K6AmO6 [R-3]; HSE; calculated smallest direct band-gap energy E_g,dir 2.21 eV
titanium(III) oxide [Immm]; HSE; calculated smallest direct band-gap energy E_g,dir 1.60 eV